Formula  System  Functional  Remark  Result
bare CoSi2(111), ending in a Si-Co-Si trilayer  surface Co atom (bonded to 7 Si, and to Cl of the adsorbate; 0.5 Å below the adsorbate-free surface's top heavy atom) beside reacted SiH2Cl2 (split into ClH2Si (on Co and Si) and Cl (on Co and Si)), coverage 0.91 per nm²  r2SCAN on r2SCAN+rVV10 geometries  other products may be lower  Bader effective charge of cobalt in the ground state -0.80 e; q$_{Bader}$(Co) with the core hole (hole charge included) -0.55 e
clean Co(0001) surface  surface Co atom (bonded to 9 Co, and to 2 C of the adsorbate; 0.1 Å above the adsorbate-free surface's top heavy atom; one of 2 alike) beside reacted PhSH (split into C6H5S (on Co) and H (on Co)), coverage 1.19 per nm²  r2SCAN on r2SCAN+rVV10 geometries  other products may be lower  Bader effective charge of cobalt in the ground state 0.13 e; q$_{Bader}$(Co) with the core hole (hole charge included) 0.02 e; ground-state μ$_{spin}$(Co) 1.64 μ_B; on-site spin magnetic moment μ$_{s}$ of Co (XPS final state, with core hole) 0.35 μ_B